Simulation summary

[optB88-vdW//r2SCAN+rVV10] amorphous Al2O3 with 7.2 OH per nm², reaction O-H* + GaMe3 → O-GaMe2* + CH4 (GaMe3 = trimethylgallium) at a full inhibitor layer of aniline (bound by aniline + OH* → C6H6N* + H2O; 4.5 per nm²), 1.11 nm² cell (remark: not checked against measurements; one patch of a glass that a learned potential made; the slab has a lower form): transition-state energy (relative to the separated reactants) = 1.01 eV, activation barrier (from the adsorbed state) = 1.52 eV, shift of the transition-state energy by the inhibitor (inhibited less uninhibited surface, each at its best site) = 1.86 eV, reaction energy (from the separated reactants to the adsorbed products) = 0.20 eV, reaction energy (from the separated reactants to the separated products) = -0.96 eV
[r2SCAN on r2SCAN+rVV10 geometries] x = 1.5 composition of a-SiOₓ modeled by Si44O66, reaction Si-Si + H2O → Si-OH + H-Si of one molecule with one Si-Si bond, at one representative 2.31 Å bond, attacked Si coordinated to 1 O and 3 Si, leaving Si coordinated to 3 O and 1 Si at 105°, 111° and 116° to that bond (remark: barely checked against measurements; the glass is a bond-switching model; other bonds change too; probably about 0.2 eV too low, to judge by coupled cluster on molecules): transition-state energy (relative to the free gas and the empty glass) = 2.04 eV, activation barrier (from the molecule's lowest state beside the bond) = 2.48 eV
[rev-vdW-DF2//r2SCAN+rVV10] bare Cu(111) surface, reaction Ru(tmm)(CO)3 → Ru(tmm)(CO)2* + CO* (Ru(tmm)(CO)3 = tricarbonyl(trimethylenemethane)ruthenium) at a full inhibitor layer of diethyl sulfide (bound by Et2S → C4H9S* + ½ H2; 2.7 per nm²), in-plane cell area 1.48 nm² (remark: not checked against measurements; the inhibitors move aside, over an unknown barrier; the top may be a constrained point on the way into the layer): transition-state energy (relative to the separated reactants) = 1.16 eV, activation barrier (from the adsorbed state) = 1.48 eV, shift of the transition-state energy by the inhibitor (inhibited less uninhibited surface, each at its best site) = 1.22 eV
[r2SCAN on r2SCAN+rVV10 geometries] amorphous SiO2, reaction Si-O + CH3OH → Si-OCH3 + H-O of one molecule with one Si-O bond, at one 1.63 Å bond picked for a low transition state, with the attacked Si bonded to 4 O, and the leaving O to 2 Si at an angle of 125° to the bond (remark: barely checked against measurements; a learned potential made the glass; probably about 0.2 eV too low, to judge by coupled cluster on molecules): transition-state energy (relative to the free gas and the empty glass) = 0.58 eV, activation barrier (from the molecule's lowest state beside the bond) = 0.48 eV
[rev-vdW-DF2 on r2SCAN+rVV10 geometries] amorphous SiOCN containing 11 atomic percent hydrogen (modeled as Si40O40N18C10H14), reaction Si-N + H2 → Si-H + H-N of one molecule with one Si-N bond, Si–N scission at a site chosen as representative, 1.77 Å bond, target Si bound to 1 O, 2 N and 1 C, leaving-group N shared by 3 Si with its other bonds at 107° and 122° to the cleaved one (remark: barely checked against measurements; the glass is a bond-switching model; probably about 0.2 eV too low, to judge by coupled cluster on molecules; the attacked bond doesn't fully break): transition-state energy (relative to the free gas and the empty glass) = 2.46 eV, activation barrier (from the molecule's lowest state beside the bond) = 1.09 eV
[optB88-vdW//r2SCAN+rVV10] bare Ru(0001) surface, reaction [C6H5N]H* + Ta(NtBu)(NMe2)3 → [C6H5N]Ta(NtBu)(NMe2)2* + HNMe2 (Ta(NtBu)(NMe2)3 = (tert-butylimido)tris(dimethylamido)tantalum) at a full inhibitor layer of aniline (bound by aniline → C6H6N* + ½ H2; 1.9 per nm²), in-plane cell area 1.57 nm² (remark: not checked against measurements): transition-state energy (relative to the separated reactants) = -0.38 eV, activation barrier (from the adsorbed state) = 0.89 eV, reaction energy (from the separated reactants to the adsorbed products) = -1.15 eV, reaction energy (from the separated reactants to the separated products) = -0.91 eV
[rev-vdW-DF2 on r2SCAN+rVV10 geometries] organosilicate glass (SiCOH) with CH3/Si = 2/3 (Si27C18O45H54 model), reaction Si-CH3 + HBr → Si-Br + CH4 of one molecule with one Si-CH3 bond, scission of one 1.83 Å bond chosen for its low-lying transition state, with 3 O and 1 C around the attacked silicon and 3 H and 1 Si around the leaving carbon, whose other bonds lie 110°, 110° and 113° from it (remark: barely checked against measurements; the glass is a bond-switching model; probably about 0.2 eV too low, to judge by coupled cluster on molecules): transition-state energy (relative to the free gas and the empty glass) = 1.21 eV, activation barrier (from the molecule's lowest state beside the bond) = 1.51 eV
[r2SCAN+rVV10] bare W(110) surface, reaction Mo(NtBu)2(NMe2)2 → Mo(NtBu)2(NMe2)* + NMe2* (Mo(NtBu)2(NMe2)2 = bis(tert-butylimido)bis(dimethylamido)molybdenum) at a full inhibitor layer of butanethiol (bound by BuSH → C4H9* + S* + ½ H2; 2.7 per nm²), less one molecule per cell,, in-plane cell area 1.48 nm² (remark: not checked against measurements): transition-state energy (relative to the separated reactants) = -0.56 eV, activation barrier (from the adsorbed state) = 0.52 eV, shift of the transition-state energy by the inhibitor (inhibited less uninhibited surface, each at its best site) = 4.88 eV, reaction energy (from the separated reactants to the adsorbed products) = -0.69 eV
[r2SCAN+rVV10] bare Mo(110), reaction MoCl5 → MoCl4* + Cl* at a full inhibitor layer of 1,3-dimethylimidazol-2-ylidene (bound by IMe → C5H7N2* + ½ H2; 2.6 per nm²), less one molecule per cell,, 1.54 nm² cell (remark: not checked against measurements): transition-state energy (relative to the separated reactants) = -5.75 eV, activation barrier (from the adsorbed state) = 0.04 eV, reaction energy (from the separated reactants to the adsorbed products) = -5.92 eV
[rev-vdW-DF2 on r2SCAN+rVV10 geometries] hydrogenated amorphous silicon carbon nitride (SiCN:H) with 39 at.% H (model composition Si36N22C28H54), reaction Si-H + HF → Si-F + H2 of one molecule with one Si-H bond, cleavage of one typical 1.49 Å bond between the attacked Si (bonded to 1 H, 3 C) and H (bonded to 1 Si) (remark: barely checked against measurements; the glass is a bond-switching model; probably about 0.2 eV too low, to judge by coupled cluster on molecules): transition-state energy (relative to the free gas and the empty glass) = 1.13 eV, activation barrier (from the molecule's lowest state beside the bond) = 1.46 eV
[optB88-vdW//r2SCAN+rVV10] bare TiN(100) slab, reaction Ru(EtCp)(dmpd) → Ru(dmpd)* + EtCp* (Ru(EtCp)(dmpd) = (2,4-dimethylpentadienyl)(ethylcyclopentadienyl)ruthenium) at a full inhibitor layer of pyridine (bound by pyridine → C5H4N* + ½ H2; 4.5 per nm²), less one molecule per cell,, in-plane cell area 1.78 nm² (remark: not checked against measurements; from a constrained structure, not a true saddle): transition-state energy (relative to the separated reactants) = 5.42 eV, shift of the transition-state energy by the inhibitor (inhibited less uninhibited surface, each at its best site) = 5.23 eV
[optB88-vdW//r2SCAN+rVV10] amorphous Si3N4 surface with 4.3 NH2 nm⁻² and 4.3 NH nm⁻², reaction N-H* + WOCl4 → N-WOCl3* + HCl, in-plane cell area 1.16 nm² (remark: r2SCAN+rVV10 missed its lab check on barriers; its edge-sharing tetrahedra may be unusually reactive; one patch of a glass that a learned potential made; the saddle may be that of another motion; the slab has a lower form): transition-state energy (relative to the separated reactants) = -0.69 eV
[r2SCAN+rVV10] clean amorphous HfO2, reaction [C6H7N]* + MoCl5 → [C6H7N]·MoCl5 at a full inhibitor layer of aniline (bound by aniline → C6H6N* + H*; 1.7 per nm²), in-plane cell area 1.19 nm² (remark: not checked against measurements; one patch of a glass that a learned potential made): transition-state energy (relative to the separated reactants) = -1.12 eV, activation barrier (from the adsorbed state) = 1.47 eV, reaction energy (from the separated reactants to the separated products) = 1.03 eV
[HSE06-D3(BJ)//r2SCAN+rVV10] OH-terminated amorphous TiO2 (4.1 OH nm⁻²), reaction O-[C4H12NSi]* + Hf(NMe2)4 → O-Hf(NMe2)3* + [C4H12NSi]NMe2* (Hf(NMe2)4 = tetrakis(dimethylamido)hafnium) at a full inhibitor layer of bis(dimethylamino)dimethylsilane (bound by SiMe2(NMe2)2 + H* → SiC4H12N* + C2H7N; 2.0 per nm²), less one molecule per cell,, in-plane cell area 1.46 nm² (remark: not checked against measurements; from a constrained structure, not a true saddle; one patch of a glass that a learned potential made; the true top may be higher): transition-state energy (relative to the separated reactants) = -0.27 eV, activation barrier (from the adsorbed state) = 1.73 eV
[optB88-vdW//r2SCAN+rVV10] OH-terminated amorphous InGaZnO4 (6.9 OH nm⁻²), reaction O-H* + Hf(NMe2)4 → O-Hf(NMe2)3* + HNMe2 (Hf(NMe2)4 = tetrakis(dimethylamido)hafnium) at a full inhibitor layer of butanethiol (bound by BuSH + OH* → C4H9S* + H2O; 5.2 per nm²), less one molecule per cell,, in-plane cell area 1.16 nm² (remark: not checked against measurements; a surface atom is drawn up, over an unknown barrier; an unconfirmed saddle; one patch of a glass that a learned potential made; the slab has a lower form): transition-state energy (relative to the separated reactants) = 0.56 eV, activation barrier (from the adsorbed state) = 1.46 eV, shift of the transition-state energy by the inhibitor (inhibited less uninhibited surface, each at its best site) = 2.55 eV
[r2SCAN+rVV10] wurtzite CoO(0001) with 5.7 bridging OH per nm² (a model of native cobalt oxide), reaction Ru(EtCp)2 → C14H17Ru* + H* (by C-H scission, and then H2O leaves to the gas; Ru(EtCp)2 = bis(ethylcyclopentadienyl)ruthenium) at a full inhibitor layer of acetic acid (bound by AcOH + OH* → C2H3O2* + H2O; 5.7 per nm²), less one molecule per cell,, in-plane cell area 1.40 nm² (remark: not checked against measurements): transition-state energy (relative to the separated reactants) = 0.78 eV, activation barrier (from the adsorbed state) = 1.62 eV, shift of the transition-state energy by the inhibitor (inhibited less uninhibited surface, each at its best site) = 0.68 eV, reaction energy (from the separated reactants to the adsorbed products) = 0.63 eV, reaction energy (from the separated reactants to the separated products) = 1.93 eV